Compound	Symmetry	Theory	Result
eta-carbide-type Mo3Fe3N	-	r2SCAN	largest atomic magnetic moment 2.81 μ_B; magnetization 1.14 T; magnitude of the spin polarisation of the Fermi-level density of states 3 %; energy of the lowest non-ferromagnetic order relative to the ferromagnetic state 83 meV per magnetic atom
SrBi2F8	R-3m	PBE0	net spin moment 0.00 Bohr magnetons per atom